Computed values

r2SCAN run on Ir2NbSi (space group Cmcm) finished: mean Bader basin volume (Ir) = 18.9 Å³, mean Bader basin volume (Nb) = 12.7 Å³, mean Bader basin volume (Si) = 8.6 Å³
r²SCAN+rVV10 run on Ag₂AuGeSe₄ (space group No. 82) finished: mean Bader basin volume (Ag) = 22.8 Å³, mean Bader basin volume (Au) = 26.2 Å³, mean Bader basin volume (Ge) = 16.5 Å³, mean Bader basin volume (Se) = 28.1 Å³
r2SCAN run on VFe₄Ir₁₅ (space group No. 123) finished: mean Bader basin volume (V) = 8.3 Å³, mean Bader basin volume (Fe) = 9.0 Å³, mean Bader basin volume (Ir) = 15.4 Å³
r2SCAN run on skutterudite CePt₄Ge₁₂ finished: mean Bader basin volume (Ce) = 21.8 Å³, mean Bader basin volume (Pt) = 22.0 Å³, mean Bader basin volume (Ge) = 17.8 Å³
r²SCAN+rVV10 run on La₂Tc₂Cl (space group No. 194) finished: mean Bader basin volume (La) = 24.2 Å³, mean Bader basin volume (Tc) = 23.5 Å³, mean Bader basin volume (Cl) = 30.7 Å³
r²SCAN+rVV10 run on C₁₃H₁₁ClCuN₃ (space group No. 36) finished: mean Bader basin volume (Cu) = 18.1 Å³, mean Bader basin volume (C) = 10.1 Å³, mean Bader basin volume (N) = 15.6 Å³, mean Bader basin volume (H) = 5.1 Å³, mean Bader basin volume (Cl) = 29.7 Å³
r2SCAN run on Zr₂NiIn₅ (space group No. 136) finished: mean Bader basin volume (Zr) = 17.2 Å³, mean Bader basin volume (Ni) = 15.8 Å³, mean Bader basin volume (In) = 24.2 Å³
r2SCAN run on ThZn₃Ga (space group No. 107) finished: mean Bader basin volume (Th) = 24.0 Å³, mean Bader basin volume (Zn) = 16.6 Å³, mean Bader basin volume (Ga) = 19.0 Å³